Calculated properties

With DD-r2SCAN, we obtain for a missing nitrogen atom paired with a carbon atom occupying a silicon lattice site in beta-Si3N4 (space group P6_3/m, No. 176) (lowest-energy structure taken separately for each charge) (remark: the supercell may bias an open shell's anisotropy; not checked against measurements) a lowest principal value of the elastic dipole (positive if it expands the crystal) (charge 0) of -25.5 eV, a middle principal value of the elastic dipole (positive if it expands the crystal) (charge 0) of -23.2 eV and a highest principal value of the elastic dipole (positive if it expands the crystal) (charge 0) of -1.6 eV. Calculations on interstitial Ti in wurtzite GaN (space group P63mc) (in the lowest form on its migration path) with DFT (r2SCAN) (remark: the supercell may bias an open shell's anisotropy; not checked against measurements) yield a lowest principal value of the elastic dipole (positive if it expands the crystal) (charge +2, Fermi level at the valence band top) of 10.9 eV, a middle principal value of the elastic dipole (positive if it expands the crystal) (charge +2, Fermi level at the valence band top) of 22.6 eV and a highest principal value of the elastic dipole (positive if it expands the crystal) (charge +2, Fermi level at the valence band top) of 22.6 eV. Calculations on Ni on Hf's site in monoclinic HfO2 (space group P21/c) (in its lowest form at each charge) with hybrid DFT (HSE06) (remark: the supercell may bias an open shell's anisotropy; not checked against measurements) yield a lowest principal value of the elastic dipole (positive if it expands the crystal) (charge -2, Fermi level at the valence band top) of -3.5 eV, a middle principal value of the elastic dipole (positive if it expands the crystal) (charge -2, Fermi level at the valence band top) of -0.6 eV and a highest principal value of the elastic dipole (positive if it expands the crystal) (charge -2, Fermi level at the valence band top) of 7.8 eV. With DFT-PBEsol, we obtain for a calcium interstitial defect in beta-Ga2O3 (in the lowest-energy configuration along its migration path) (remark: a rival form or path lies close; not checked against measurements) a lowest principal value of the elastic dipole (positive if it expands the crystal) (charge +2, Fermi level at the valence band top) of 12.7 eV, a middle principal value of the elastic dipole (positive if it expands the crystal) (charge +2, Fermi level at the valence band top) of 15.6 eV and a highest principal value of the elastic dipole (positive if it expands the crystal) (charge +2, Fermi level at the valence band top) of 29.5 eV. With hybrid DFT (HSE06), we obtain for Li on Al's site in α-Al2O3 (space group R-3c) (in its lowest form at each charge) (remark: not checked against measurements) a lowest principal value of the elastic dipole (positive if it expands the crystal) (charge -2, Fermi level at the valence band top) of -3.3 eV, a middle principal value of the elastic dipole (positive if it expands the crystal) (charge -2, Fermi level at the valence band top) of 12.9 eV and a highest principal value of the elastic dipole (positive if it expands the crystal) (charge -2, Fermi level at the valence band top) of 12.9 eV. With hybrid DFT (HSE06), we obtain for a nitrogen atom occupying an oxygen lattice site in alpha-quartz SiO2 (lowest-energy structure taken separately for each charge) (remark: not checked against measurements) a lowest principal value of the elastic dipole (positive if it expands the crystal) (charge -1, Fermi level at the valence band top) of -1.2 eV, a middle principal value of the elastic dipole (positive if it expands the crystal) (charge -1, Fermi level at the valence band top) of 0.2 eV and a highest principal value of the elastic dipole (positive if it expands the crystal) (charge -1, Fermi level at the valence band top) of 3.2 eV. Calculations on a bromine interstitial defect in Si (in the lowest-energy configuration along its migration path) with DFT (r2SCAN) (remark: a rival form or path lies close; this method missed its lab check) yield a lowest principal value of the elastic dipole (positive if it expands the crystal) (charge +1, Fermi level at the valence band top) of 5.6 eV, a middle principal value of the elastic dipole (positive if it expands the crystal) (charge +1, Fermi level at the valence band top) of 7.9 eV and a highest principal value of the elastic dipole (positive if it expands the crystal) (charge +1, Fermi level at the valence band top) of 31.0 eV. Calculations on an oxygen atom occupying an arsenic lattice site paired with a copper atom occupying a gallium lattice site in GaAs (lowest-energy structure taken separately for each charge) with DFT (r2SCAN) yield a lowest principal value of the elastic dipole (positive if it expands the crystal) (charge -1, Fermi level at the valence band top) of -11.7 eV, a middle principal value of the elastic dipole (positive if it expands the crystal) (charge -1, Fermi level at the valence band top) of -11.7 eV and a highest principal value of the elastic dipole (positive if it expands the crystal) (charge -1, Fermi level at the valence band top) of -4.8 eV. With DFT (r2SCAN), we obtain for a palladium atom occupying a silicon lattice site in zincblende Si0.5Ge0.5 (alloy with ordered site occupancies, energetically preferred defect structure taken separately for each charge) (remark: the same atoms are lower as another defect; the spin is unsure; not checked against measurements) a lowest principal value of the elastic dipole (positive if it expands the crystal) (charge 0) of -3.9 eV, a middle principal value of the elastic dipole (positive if it expands the crystal) (charge 0) of -3.9 eV and a highest principal value of the elastic dipole (positive if it expands the crystal) (charge 0) of 9.1 eV. Calculations on a missing indium atom paired with a gallium antisite on the zinc site in InGaZnO4 (space group P2/m, No. 10) (cation-ordered structure, lowest-energy configuration for each charge state) with HSEsol (remark: the supercell may bias an open shell's anisotropy; not checked against measurements) yield a lowest principal value of the elastic dipole (positive if it expands the crystal) (charge -1, Fermi level at the valence band top) of -4.1 eV, a middle principal value of the elastic dipole (positive if it expands the crystal) (charge -1, Fermi level at the valence band top) of -0.4 eV and a highest principal value of the elastic dipole (positive if it expands the crystal) (charge -1, Fermi level at the valence band top) of 1.7 eV. With DFT (r2SCAN), we obtain for Cl on O's site in cubic Y2O3 (space group Ia-3) (in its lowest form at each charge) (remark: the supercell may bias an open shell's anisotropy; not checked against measurements) a lowest principal value of the elastic dipole (positive if it expands the crystal) (charge -1, Fermi level at the valence band top) of 11.0 eV, a middle principal value of the elastic dipole (positive if it expands the crystal) (charge -1, Fermi level at the valence band top) of 14.4 eV and a highest principal value of the elastic dipole (positive if it expands the crystal) (charge -1, Fermi level at the valence band top) of 21.2 eV. Calculations on a sulfur atom occupying an oxygen lattice site in ordered Hf0.5Zr0.5O2 (space group Pc, No. 7) (alloy with ordered site occupancies, energetically preferred defect structure taken separately for each charge) with hybrid DFT (HSE06) (remark: the supercell may bias an open shell's anisotropy; not checked against measurements) yield a lowest principal value of the elastic dipole (positive if it expands the crystal) (charge -1, Fermi level at the valence band top) of 5.8 eV, a middle principal value of the elastic dipole (positive if it expands the crystal) (charge -1, Fermi level at the valence band top) of 16.6 eV and a highest principal value of the elastic dipole (positive if it expands the crystal) (charge -1, Fermi level at the valence band top) of 26.0 eV. Calculations on a platinum atom occupying a zirconium lattice site in baddeleyite (ZrO2) (lowest-energy structure taken separately for each charge) with DFT (r2SCAN) (remark: not checked against measurements) yield a lowest principal value of the elastic dipole (positive if it expands the crystal) (charge 0) of -9.6 eV, a middle principal value of the elastic dipole (positive if it expands the crystal) (charge 0) of 0.0 eV and a highest principal value of the elastic dipole (positive if it expands the crystal) (charge 0) of 5.1 eV. Calculations on a niobium atom occupying a molybdenum lattice site in tetragonal MoSi2 with DFT (r2SCAN) (remark: not checked against measurements) yield a lowest principal value of the elastic dipole (positive if it expands the crystal) of 2.8 eV, a middle principal value of the elastic dipole (positive if it expands the crystal) of 2.8 eV and a highest principal value of the elastic dipole (positive if it expands the crystal) of 8.2 eV. With DD-r2SCAN, we obtain for a nitrogen atom occupying an oxygen lattice site paired with a fluorine atom occupying an oxygen lattice site in ZnO (lowest-energy structure taken separately for each charge) (remark: not checked against measurements) a lowest principal value of the elastic dipole (positive if it expands the crystal) (charge +1, Fermi level at the valence band top) of 4.3 eV, a middle principal value of the elastic dipole (positive if it expands the crystal) (charge +1, Fermi level at the valence band top) of 6.8 eV and a highest principal value of the elastic dipole (positive if it expands the crystal) (charge +1, Fermi level at the valence band top) of 8.6 eV. Calculations on P on Si's site in 4H-SiC (space group P63mc) (in its lowest form at each charge) with DFT (r2SCAN) (remark: not checked against measurements) yield a lowest principal value of the elastic dipole (positive if it expands the crystal) (charge +1, Fermi level at the valence band top) of -6.4 eV, a middle principal value of the elastic dipole (positive if it expands the crystal) (charge +1, Fermi level at the valence band top) of -2.0 eV and a highest principal value of the elastic dipole (positive if it expands the crystal) (charge +1, Fermi level at the valence band top) of -2.0 eV. Calculations on As on Ge's site next to a vacancy of O in rutile GeO2 (space group P42/mnm) (in its lowest form at each charge) with hybrid DFT (HSE06) (remark: the pair may not be bound; not checked against measurements) yield a lowest principal value of the elastic dipole (positive if it expands the crystal) (charge +3, Fermi level at the valence band top) of 3.2 eV, a middle principal value of the elastic dipole (positive if it expands the crystal) (charge +3, Fermi level at the valence band top) of 6.3 eV and a highest principal value of the elastic dipole (positive if it expands the crystal) (charge +3, Fermi level at the valence band top) of 13.8 eV. With DFT-PBEsol, we obtain for interstitial Ti in C (space group Fd-3m) (in the lowest form on its migration path) (remark: the same calculation in r2SCAN missed its lab check) a lowest principal value of the elastic dipole (positive if it expands the crystal) (charge 0) of 21.8 eV, a middle principal value of the elastic dipole (positive if it expands the crystal) (charge 0) of 21.8 eV and a highest principal value of the elastic dipole (positive if it expands the crystal) (charge 0) of 126.5 eV. Calculations on Si on Al's site in L12 Al3Sc (space group Pm-3m) with RPBE (remark: not checked against measurements) yield a lowest principal value of the elastic dipole (positive if it expands the crystal) of -2.3 eV, a middle principal value of the elastic dipole (positive if it expands the crystal) of -2.3 eV and a highest principal value of the elastic dipole (positive if it expands the crystal) of -0.7 eV. Calculations on a phosphorus atom occupying a nitrogen lattice site in AlN (lowest-energy structure taken separately for each charge) with DD-r2SCAN (remark: not checked against measurements) yield a lowest principal value of the elastic dipole (positive if it expands the crystal) (charge 0) of 20.3 eV, a middle principal value of the elastic dipole (positive if it expands the crystal) (charge 0) of 21.3 eV and a highest principal value of the elastic dipole (positive if it expands the crystal) (charge 0) of 21.3 eV. Calculations on a cobalt atom occupying a titanium lattice site in anatase TiO2 (space group I4_1/amd, No. 141) (lowest-energy structure taken separately for each charge) with DD-r2SCAN (remark: the supercell may bias an open shell's anisotropy; not checked against measurements) yield a lowest principal value of the elastic dipole (positive if it expands the crystal) (charge -1, Fermi level at the valence band top) of -0.7 eV, a middle principal value of the elastic dipole (positive if it expands the crystal) (charge -1, Fermi level at the valence band top) of 1.1 eV and a highest principal value of the elastic dipole (positive if it expands the crystal) (charge -1, Fermi level at the valence band top) of 3.5 eV. Calculations on Pt on Ta's site in theta-TaN (space group P-6m2) with DFT (r2SCAN) (remark: not checked against measurements) yield a lowest principal value of the elastic dipole (positive if it expands the crystal) of 1.2 eV, a middle principal value of the elastic dipole (positive if it expands the crystal) of 6.3 eV and a highest principal value of the elastic dipole (positive if it expands the crystal) of 6.3 eV. Calculations on a hydrogen interstitial defect paired with a sodium atom occupying a magnesium lattice site in MgO (lowest-energy structure taken separately for each charge) with DFT (r2SCAN) (remark: not checked against measurements) yield a lowest principal value of the elastic dipole (positive if it expands the crystal) (charge 0) of 5.0 eV, a middle principal value of the elastic dipole (positive if it expands the crystal) (charge 0) of 9.6 eV and a highest principal value of the elastic dipole (positive if it expands the crystal) (charge 0) of 10.4 eV. With hybrid DFT (HSE06), we obtain for a germanium interstitial defect in sinoite (Si2N2O) (in the lowest-energy configuration along its migration path) (remark: not checked against measurements) a lowest principal value of the elastic dipole (positive if it expands the crystal) (charge +2, Fermi level at the valence band top) of -3.9 eV, a middle principal value of the elastic dipole (positive if it expands the crystal) (charge +2, Fermi level at the valence band top) of -1.7 eV and a highest principal value of the elastic dipole (positive if it expands the crystal) (charge +2, Fermi level at the valence band top) of 3.9 eV. With RPBE, we obtain for Pd on Cu's site in θ-CuAl2 (space group I4/mcm) (remark: not checked against measurements) a lowest principal value of the elastic dipole (positive if it expands the crystal) of 2.3 eV, a middle principal value of the elastic dipole (positive if it expands the crystal) of 2.3 eV and a highest principal value of the elastic dipole (positive if it expands the crystal) of 3.5 eV. Calculations on B on C's site next to a vacancy of C in rock-salt TiC (space group Fm-3m) (in the lowest form on its migration path) with DFT-PBEsol (remark: a rival form or path lies close; not checked against measurements) yield a lowest principal value of the elastic dipole (positive if it expands the crystal) of 3.9 eV, a middle principal value of the elastic dipole (positive if it expands the crystal) of 4.6 eV and a highest principal value of the elastic dipole (positive if it expands the crystal) of 5.8 eV. Calculations on a boron atom occupying a silicon lattice site in MnP-type NiSi (space group Pnma, No. 62) with RPBE (remark: not checked against measurements) yield a lowest principal value of the elastic dipole (positive if it expands the crystal) of -9.7 eV, a middle principal value of the elastic dipole (positive if it expands the crystal) of -7.5 eV and a highest principal value of the elastic dipole (positive if it expands the crystal) of -4.3 eV.